Task: estimate the HSE06 result for the C_Al–Zr_Al pair in α-Al2O3 (remark: C_Al–Zr_Al(-4) has rearranged away from the named sites; the host may rearrange around C_Al–Zr_Al(-4)).
Answer: spin magnetic moment in the -4 charge state 0 μ_B